Simulation summary

According to r2SCAN+rVV10, melt-quenched amorphous S₅₇Sb₄₃ (remark: a learned potential made the glass) has an electronic dielectric constant of 8.80 and a static dielectric constant of 21.0. At the r2SCAN+rVV10 level, melt-quenched amorphous TiO₂-SiO₂-La₂O₃ (25.7 mol% SiO₂ and 7 mol% La₂O₃, balance TiO₂) (remark: a learned potential made the glass) shows an electronic dielectric constant of 4.30 and a static dielectric constant of 19.5. According to r2SCAN+rVV10, amorphous Zr58Hf15Sc14Ta13 oxide (remark: a learned potential made the glass) has an electronic dielectric constant of 4.62 and a static dielectric constant of 23.6. According to r2SCAN+rVV10, melt-quenched amorphous Ta₂O₅-ZrO₂ (37 mol% Ta₂O₅, balance ZrO₂) (remark: a learned potential made the glass) has an electronic dielectric constant of 4.62 and a static dielectric constant of 21.8. At the r2SCAN+rVV10 level, melt-quenched amorphous Si₀.₆₆B₀.₃₄O₀.₉₃N₀.₆ (remark: a learned potential made the glass; the cells have voids) shows an electronic dielectric constant of 2.79 and a static dielectric constant of 5.06. At the r2SCAN+rVV10 level, melt-quenched amorphous Si₀.₇₂B₀.₁₁Al₀.₁La₀.₀₇O₀.₉₇N₀.₅₉ (remark: a learned potential made the glass) shows an electronic dielectric constant of 3.00 and a static dielectric constant of 7.15. According to r2SCAN+rVV10, melt-quenched amorphous Si₀.₃N₀.₂O₀.₁H₀.₄ (ρ = 2.102 g/cm³) (remark: a learned potential made the glass) has an electronic dielectric constant of 3.27 and a static dielectric constant of 5.33. According to r2SCAN+rVV10, amorphous Ti50Zr32La18 oxide (remark: a learned potential made the glass) has an electronic dielectric constant of 4.99 and a static dielectric constant of 26.4. According to r2SCAN+rVV10, amorphous Ge35Te35Se30 (remark: a learned potential made the glass) has an electronic dielectric constant of 11.0 and a static dielectric constant of 19.3. At the r2SCAN+rVV10 level, melt-quenched amorphous Se₄₈As₃₅In₁₇ (remark: a learned potential made the glass) shows an electronic dielectric constant of 9.68 and a static dielectric constant of 17.7. According to r2SCAN+rVV10, melt-quenched amorphous SnO₂-Al₂O₃-SiO₂-In₂O₃ (19 mol% Al₂O₃, 17.7 mol% SiO₂ and 7.6 mol% In₂O₃, balance SnO₂) (remark: a learned potential made the glass) has an electronic dielectric constant of 3.58 and a static dielectric constant of 12.1. According to r2SCAN+rVV10, amorphous Zr63Hf37 oxide (remark: a learned potential made the glass) has an electronic dielectric constant of 4.64 and a static dielectric constant of 22.8. At the r2SCAN+rVV10 level, melt-quenched amorphous Ga₂O₃-ZnO-MgO (46 mol% Ga₂O₃ and 7.3 mol% MgO, balance ZnO) (remark: a learned potential made the glass) shows an electronic dielectric constant of 3.61 and a static dielectric constant of 11.7. According to r2SCAN+rVV10, melt-quenched amorphous Al₂O₃-SiO₂ (49.3 mol% Al₂O₃, balance SiO₂) (remark: a learned potential made the glass) has an electronic dielectric constant of 2.60 and a static dielectric constant of 6.78. At the r2SCAN+rVV10 level, amorphous In67Mg19W14 oxide (remark: a learned potential made the glass) shows an electronic dielectric constant of 4.24 and a static dielectric constant of 18.7. At the r2SCAN+rVV10 level, amorphous Hf55Al45 oxide (remark: a learned potential made the glass) shows an electronic dielectric constant of 3.82 and a static dielectric constant of 15.5. At the r2SCAN+rVV10 level, melt-quenched amorphous Si₀.₈₃Zr₀.₁₇O₂ (remark: a learned potential made the glass) shows an electronic dielectric constant of 2.43 and a static dielectric constant of 5.20. According to r2SCAN+rVV10, melt-quenched amorphous Hf₀.₅₇Si₀.₄₃O₁.₆₆N₀.₂₃ (remark: a learned potential made the glass) has an electronic dielectric constant of 3.69 and a static dielectric constant of 12.8. At the r2SCAN+rVV10 level, melt-quenched amorphous HfO₂-Al₂O₃-Nb₂O₅ (25.5 mol% Al₂O₃ and 5.2 mol% Nb₂O₅, balance HfO₂) (remark: a learned potential made the glass) shows an electronic dielectric constant of 3.87 and a static dielectric constant of 15.2. At the r2SCAN+rVV10 level, amorphous Sn79W13Ga8 oxide (remark: a learned potential made the glass) shows an electronic dielectric constant of 4.12 and a static dielectric constant of 13.7. According to r2SCAN+rVV10, amorphous Al62P25Na13 oxide (remark: a learned potential made the glass) has an electronic dielectric constant of 2.43 and a static dielectric constant of 6.25. At the r2SCAN+rVV10 level, melt-quenched amorphous In₀.₆₄Sn₀.₃₆O₁.₆₈ (remark: a learned potential made the glass) shows an electronic dielectric constant of 4.40 and a static dielectric constant of 15.2. According to r2SCAN+rVV10, melt-quenched amorphous SnO₂-In₂O₃-WO₃-ZnO (20 mol% WO₃, 11.1 mol% In₂O₃ and 11.1 mol% ZnO, balance SnO₂) (remark: a learned potential made the glass) has an electronic dielectric constant of 4.16 and a static dielectric constant of 14.8. At the r2SCAN+rVV10 level, melt-quenched amorphous BaO-doped SiO₂ (5 mol% BaO) (remark: a learned potential made the glass) shows an electronic dielectric constant of 2.26 and a static dielectric constant of 4.54. According to r2SCAN+rVV10, melt-quenched amorphous ZrO₂-Al₂O₃-Ta₂O₅ (23.5 mol% Al₂O₃ and 7.2 mol% Ta₂O₅, balance ZrO₂) (remark: a learned potential made the glass) has an electronic dielectric constant of 4.08 and a static dielectric constant of 18.5. At the r2SCAN+rVV10 level, melt-quenched amorphous Zn₀.₄₆In₀.₃₅Sn₀.₁₉O₁.₃₆₅ (remark: a learned potential made the glass) shows an electronic dielectric constant of 4.45 and a static dielectric constant of 14.8. According to r2SCAN+rVV10, melt-quenched amorphous Ga₀.₆₄In₀.₃₆O₁.₅ (remark: a learned potential made the glass) has an electronic dielectric constant of 3.93 and a static dielectric constant of 13.1. According to r2SCAN+rVV10, melt-quenched amorphous Nb₂O₅-Al₂O₃-TeO₂ (22.2 mol% Nb₂O₅ and 4.4 mol% Al₂O₃, balance TeO₂) (remark: a learned potential made the glass) has an electronic dielectric constant of 4.43 and a static dielectric constant of 23.0. According to r2SCAN+rVV10, melt-quenched amorphous Si₀.₇₈B₀.₁₃Al₀.₀₉O₁.₆₂N₀.₁₈ (remark: a learned potential made the glass) has an electronic dielectric constant of 2.30 and a static dielectric constant of 4.27. At the r2SCAN+rVV10 level, melt-quenched amorphous HfO₂-BaO-La₂O₃ (39.1 mol% BaO and 14.9 mol% La₂O₃, balance HfO₂) (remark: a learned potential made the glass) shows an electronic dielectric constant of 3.91 and a static dielectric constant of 19.1. According to r2SCAN+rVV10, melt-quenched amorphous ZrO₂-La₂O₃-HfO₂-TiO₂ (13.6 mol% HfO₂, 13.6 mol% TiO₂ and 13 mol% La₂O₃, balance ZrO₂) (remark: a learned potential made the glass) has an electronic dielectric constant of 4.60 and a static dielectric constant of 24.9. At the r2SCAN+rVV10 level, melt-quenched amorphous Al₀.₇₃La₀.₂₇O₁.₁₅N₀.₂₄ (remark: a learned potential made the glass) shows an electronic dielectric constant of 3.55 and a static dielectric constant of 13.9.